Simulation summary

* gallium nitride GaN, manganese–zinc defect pair (Mn_Ga–Zn_Ga), charge +1, spin 1, about Cs symmetry, nucleus: Ga with 4 N at 1.92 to 2.02 Å, 3.19 Å from the atom with the most spin, mean of 2 alike: hybrid DFT (HSE06) quadrupole coupling eQVzz/h of ⁶⁹Ga 26.8 MHz, field-gradient asymmetry η 0.18, net spin on the atom (in its Voronoi cell) 0.009 electrons, net s spin on the atom (in its PAW sphere) 0.003 electrons, net p spin on the atom (in its PAW sphere) 0.006 electrons